Simulation summary

- aragonite-type neodymium orthoborate: r2SCAN meta-GGA first moment of the normalized neodymium partial phonon density of states 135 cm⁻¹, first moment of the normalized boron partial phonon density of states 919 cm⁻¹, first moment of the normalized oxygen partial phonon density of states 478 cm⁻¹
- ScAgBaTe2Se (Cmcm): HSE06 hybrid DFT high-frequency dielectric constant 8.11, refractive index 2.85, n_max − n_min 0.179, reflectivity below the band gap 0.231, clamped-ion polarisability 28.6 Å³ per formula unit
- LuBiO4 (P2/c): HSE06 hybrid DFT high-frequency dielectric constant 5.18, refractive index 2.28, n_max − n_min 0.111, reflectivity below the band gap 0.152, clamped-ion polarisability 10.5 Å³ per formula unit
- KMgN2H3 (Pnma): r2SCAN meta-GGA high-frequency dielectric constant 2.87, ionic dielectric constant 5.65, refractive index 1.70, n_max − n_min 0.041, reflectivity below the band gap 0.067, clamped-ion polarisability 7.73 Å³ per formula unit
- fluorite-type niobium dihydride: r2SCAN meta-GGA one-dimensional r.m.s. amplitude of vibration of niobium atoms at 0 K 0.036 Å, one-dimensional r.m.s. amplitude of vibration of hydrogen atoms at 0 K 0.119 Å
- In3AsP2 (Cc): r2SCAN+rVV10 E_form -0.35 eV atom⁻¹
- barium strontium manganese oxide (BaSrMnO4) (I4mm): r2SCAN+U and HSE06 maximum e33 over all directions 0.93 C/m2, maximum longitudinal piezoelectric strain constant 5.8 pC/N, maximum shear piezoelectric coefficient d 5.0 pC/N, unsigned hydrostatic piezo coefficient dh 4.0 pC/N, largest longitudinal piezoelectric voltage constant 40.4 mV m/N, maximum k_t² 3.4 %
- monoclinic silicon arsenide (C2/m), holes: r2SCAN with spin–orbit coupling (remark: The undoped crystal's own electrons and holes change the coefficient by 10 μV/K or more up to 10¹⁸ per cm³ at 900 K, and the second set's often at heavier doping and lower temperature too. Those values hang on the gap, and on giving electrons and holes the same relaxation time. r2SCAN usually makes a gap too narrow. HSE06 gives these bands a gap of 1.51 eV) S (600 K, doping 1e+18 cm⁻³) 601 μV/K, S (600 K, doping 1e+19 cm⁻³) 403 μV/K, S (600 K, doping 1e+20 cm⁻³) 202 μV/K, S (600 K, doping 1e+21 cm⁻³) 37 μV/K
- Ni3Sn-type SnMn3, 300 K: r2SCAN meta-GGA (remark: metallic, and in good metals electrons carry most of the heat; the lattice part leaves out scattering by electrons, so may be too high) lattice contribution to the thermal conductivity 5.5 W/m-K, monoisotopic lattice thermal conductivity 5.5 W/m-K, phonon thermal conductivity for a grain size of 100 nm 4.4 W/m-K, lattice thermal diffusivity 2.3 mm²/s, constant-volume heat capacity 2.39 MJ/(m³ K), heat-capacity-weighted anharmonic linewidth-to-frequency ratio in percent 1.0
- pyrochlore manganese pyroantimonate, 300 K: r2SCAN+U percentage ratio of third-order to harmonic forces under classical thermal sampling 13, percent of heat-carrying phonon scattering due to four-phonon processes 24, percentage contribution of tunneling to thermal conductivity 29
- scandium titanium oxide (Sc4Ti3O12) (P1): r2SCAN meta-GGA E_form -3.59 eV atom⁻¹
- Sr2CuCrO3S (P4/nmm), at 300 K: r2SCAN meta-GGA lattice contribution to the thermal conductivity 2.3 W/m-K, monoisotopic lattice thermal conductivity 2.3 W/m-K, phonon thermal conductivity for a grain size of 100 nm 1.8 W/m-K, lattice thermal diffusivity 0.93 mm²/s, constant-volume heat capacity 2.43 MJ/(m³ K), heat-capacity-weighted anharmonic linewidth-to-frequency ratio in percent 6.6